Calculated properties

HSE run on 4H-SiC, complex of the hydrogen interstitial and a chlorine dopant on a carbon site, 4H polytype, charge +1, spin 1/2, on the quasi-cubic site of C, about C1 symmetry, nucleus: C with 4 Si at 1.86 to 1.89 Å, 4.36 Å from the atom with the most spin finished: isotropic ¹³C hyperfine coupling a = 44.2 MHz, axial ¹³C hyperfine coupling b (A∥ = a + 2b) = 1.03 MHz, net spin on the atom (in its Voronoi cell) = 0.016 electrons, net s spin on the atom (in its PAW sphere) = 0.006 electrons, net p spin on the atom (in its PAW sphere) = 0.005 electrons
r2SCAN on HSE06 geometries run on C (Fd-3m), monovacancy, charge -1, spin 3/2, about Td symmetry, nucleus: C with 4 C at 1.50 to 1.55 Å, 1.5 Å from the atom with the most spin, mean of 12 alike (remark: in a test radical the isotropic part was over 25% off the all-electron value) finished: isotropic ¹³C hyperfine coupling a = -6.03 MHz, axial ¹³C hyperfine coupling b (A∥ = a + 2b) = 0.77 MHz